First-principles data

Ga3Al2P4Sb (space group Imm2) was studied in PBEsol, where its shear modulus (VRH average) equals 43.95 GPa, its polycrystalline Young's modulus (Hill) equals 110.8 GPa, its VRH Poisson's ratio equals 0.261, its hardness (Vickers, empirical estimate) equals 6.637 GPa and its polycrystalline longitudinal sound velocity equals 5.917 km/s.

CO2 (space group P4_2/mnm) (at 1 GPa) was studied in rev-vdW-DF2, where its calculated E_gap equals 6.4 eV.